Calculated properties

PBE predicts that body-centered cubic Ta (111) (16.3 Å thick) has an electronic density of states near the Fermi level (within about 0.2 eV) of 1.258 states/eV per atom.